Pb4Hf2ZrNbO12 [I4/mmm]
functional: TPSS
remark: doubtful
density of states within about 0.4 eV of the Fermi level: 0.198 states/eV per atom